{"compound": "O vacancy plus H close to the interface between monoclinic-phase HfO2(001) and amorphous SiO2", "system": "z = 0.6 Å into amorphous SiO2, with z = 0 at interface 1", "method": "HISS", "remark": "one site in one model; the passivant doesn't stay bonded at the defect; not checked against measurements", "detachment energy of hydrogen as a free atom, with the charge state staying at +2 [eV]": 0.38}
{"compound": "(0001) face of beta-Si3N4 bearing 6.0 NH2 and 6.0 NH species per square nanometre", "system": "intact adsorbed Ta(NMe2)5, adsorbate coverage of 0.67 per nm²", "method": "r²SCAN on r²SCAN+rVV10 geometries", "adsorption-induced vacuum level shift ΔE_vac (relative to the surface without adsorbate) [eV]": 0.14}